First-principles data

Formula & Symmetry & Theory & Result \\
\hline
Ti₂CBi & R-3m, rhombohedral & r²SCAN & principal EFG component Vzz at the Ti site 2.65 ×10²¹ V/m²; (Vxx − Vyy)/Vzz at the Ti site 0.00; magnitude of CQ(Ti) 15.8 MHz; highest ν_NQR(Ti) 3.39 MHz; principal EFG component Vzz at the C site 0.32 ×10²¹ V/m²; (Vxx − Vyy)/Vzz at the C site 0.00 \\
CuAuSe₂S₂ & P2₁/m, monoclinic & r²SCAN & principal EFG component Vzz at the Cu site -1.08 ×10²¹ V/m²; (Vxx − Vyy)/Vzz at the Cu site 0.40; magnitude of CQ(Cu) 5.74 MHz; highest ν_NQR(Cu) 2.94 MHz; principal EFG component Vzz at the S site 18.1 ×10²¹ V/m²; (Vxx − Vyy)/Vzz at the S site 0.83 \\
Pb₃TiO₅ & P2₁, monoclinic & r²SCAN & principal EFG component Vzz at the Ti site 2.52 ×10²¹ V/m²; (Vxx − Vyy)/Vzz at the Ti site 0.39; magnitude of CQ(Ti) 15.1 MHz; highest ν_NQR(Ti) 3.18 MHz \\
ZnTeF6 & R-3 & r²SCAN & principal EFG component Vzz at the F site 12.1 ×10²¹ V/m²; (Vxx − Vyy)/Vzz at the F site 0.22 \\
TlCr₃O₈ & C2/m, monoclinic & r²SCAN+U & principal EFG component Vzz at the Tl site -11.0 ×10²¹ V/m²; (Vxx − Vyy)/Vzz at the Tl site 0.16 \\
CsHgRhF₆ & P312, trigonal & r²SCAN & principal EFG component Vzz at the F site 12.4 ×10²¹ V/m²; (Vxx − Vyy)/Vzz at the F site 0.78 \\
Cs₂KScBr₆ & Fm-3m, cubic & r²SCAN+rVV10 & principal EFG component Vzz at the Cs site 0.00 ×10²¹ V/m²; principal EFG component Vzz at the K site 0.00 ×10²¹ V/m²; principal EFG component Vzz at the Sc site 0.00 ×10²¹ V/m²; principal EFG component Vzz at the Br site 10.1 ×10²¹ V/m²; (Vxx − Vyy)/Vzz at the Br site 0.00; magnitude of CQ(Br) 75.5 MHz \\
Ga₂PoSe₂ & I4₁md, tetragonal & r²SCAN+rVV10 & principal EFG component Vzz at the Ga site -4.51 ×10²¹ V/m²; (Vxx − Vyy)/Vzz at the Ga site 0.36; magnitude of CQ(Ga) 18.6 MHz; highest ν_NQR(Ga) 9.52 MHz; principal EFG component Vzz at the Po site -127 ×10²¹ V/m²; (Vxx − Vyy)/Vzz at the Po site 0.24 \\